When NaTl₂In₃Br₆ (sodium thallium indium bromide) (No. 12) is calculated with r²SCAN+rVV10 shifted to the HSE06 gap, the calculated offset of the absorption onset above the band gap is 0.04 eV, the direct-transition absorption onset at α = 10 × 10⁴ cm⁻¹ is 3.15 eV, the direct contribution to the absorption coefficient at 589 nm is 0.00 per μm and the ideal solar cell efficiency for a 0.5 μm thick absorber with direct absorption only is 12.5 %.
We ran r²SCAN+U+rVV10 shifted to the HSE06 gap on Fe₂IrBr₈ (iron iridium bromide) (No. 8) and found that its calculated offset of the absorption onset above the band gap is 0.18 eV, its direct-transition absorption onset at α = 10 × 10⁴ cm⁻¹ is 2.20 eV, its direct contribution to the absorption coefficient at 589 nm is 8.9 per μm and its ideal solar cell efficiency for a 0.5 μm thick absorber with direct absorption only is 24.6 %.
We ran r²SCAN shifted to the HSE06 gap on Ag₃RuI₂F₆ (No. 12) and found that its calculated offset of the absorption onset above the band gap is 0.06 eV, its direct-transition absorption onset at α = 10 × 10⁴ cm⁻¹ is 1.26 eV, its direct contribution to the absorption coefficient at 589 nm is 5.3 per μm and its ideal solar cell efficiency for a 0.5 μm thick absorber with direct absorption only is 27.1 %.
When Ba6Bi2AsP (P21/c) is calculated with r²SCAN+rVV10 shifted to the HSE06 gap, the calculated offset of the absorption onset above the band gap is 0.18 eV, the direct-transition absorption onset at α = 10 × 10⁴ cm⁻¹ is 2.03 eV, the direct contribution to the absorption coefficient at 589 nm is 14 per μm and the ideal solar cell efficiency for a 0.5 μm thick absorber with direct absorption only is 27.3 %.
When La4CrOS6 (Cm) is calculated with r²SCAN shifted to the HSE06 gap, the calculated offset of the absorption onset above the band gap is 0.28 eV, the direct-transition absorption onset at α = 10 × 10⁴ cm⁻¹ is 3.59 eV, the direct contribution to the absorption coefficient at 589 nm is 0.00 per μm and the ideal solar cell efficiency for a 0.5 μm thick absorber with direct absorption only is 7.5 %.
When lead selenide (No. 186) is calculated with r²SCAN+rVV10 shifted to the HSE06 gap, the calculated offset of the absorption onset above the band gap is 0.30 eV, the direct-transition absorption onset at α = 10 × 10⁴ cm⁻¹ is 2.05 eV, the direct contribution to the absorption coefficient at 589 nm is 14 per μm and the ideal solar cell efficiency for a 0.5 μm thick absorber with direct absorption only is 9.4 %.
When SrZn₂As₂ (strontium zinc arsenide) (No. 139) is calculated with r²SCAN shifted to the HSE06 gap, the calculated offset of the absorption onset above the band gap is 0.71 eV, the direct-transition absorption onset at α = 10 × 10⁴ cm⁻¹ is 2.48 eV, the direct contribution to the absorption coefficient at 589 nm is 5.8 per μm and the ideal solar cell efficiency for a 0.5 μm thick absorber with direct absorption only is 12.9 %.
We ran r²SCAN+U shifted to the HSE06 gap on Mn(PO₄)(OH) (No. 2) and found that its calculated offset of the absorption onset above the band gap is 0.21 eV, its direct-transition absorption onset at α = 10 × 10⁴ cm⁻¹ is 3.41 eV, its direct contribution to the absorption coefficient at 589 nm is 0.00 per μm and its ideal solar cell efficiency for a 0.5 μm thick absorber with direct absorption only is 6.0 %.
When SrLa2Te4 (I-42d) is calculated with r²SCAN+rVV10 shifted to the HSE06 gap, the calculated offset of the absorption onset above the band gap is 0.24 eV, the direct-transition absorption onset at α = 10 × 10⁴ cm⁻¹ is 2.45 eV, the direct contribution to the absorption coefficient at 589 nm is 0.68 per μm and the ideal solar cell efficiency for a 0.5 μm thick absorber with direct absorption only is 18.7 %.
We ran r²SCAN+rVV10 shifted to the HSE06 gap on Cs₄RbCuO₂Se (No. 123) and found that its calculated offset of the absorption onset above the band gap is 0.64 eV, its direct-transition absorption onset at α = 10 × 10⁴ cm⁻¹ is 3.83 eV, its direct contribution to the absorption coefficient at 589 nm is 0.00 per μm and its ideal solar cell efficiency for a 0.5 μm thick absorber with direct absorption only is 3.4 %.
When LaAc₅P₆ (lanthanum actinium phosphide) (No. 12) is calculated with r²SCAN+rVV10 shifted to the HSE06 gap, the calculated offset of the absorption onset above the band gap is 0.20 eV, the direct-transition absorption onset at α = 10 × 10⁴ cm⁻¹ is 0.92 eV, the direct contribution to the absorption coefficient at 589 nm is 22 per μm and the ideal solar cell efficiency for a 0.5 μm thick absorber with direct absorption only is 12.2 %.
We ran r²SCAN+rVV10 shifted to the HSE06 gap on CsThTe₂Br (No. 11) and found that its calculated offset of the absorption onset above the band gap is 0.21 eV, its direct-transition absorption onset at α = 10 × 10⁴ cm⁻¹ is 2.78 eV, its direct contribution to the absorption coefficient at 589 nm is 0.00 per μm and its ideal solar cell efficiency for a 0.5 μm thick absorber with direct absorption only is 11.6 %.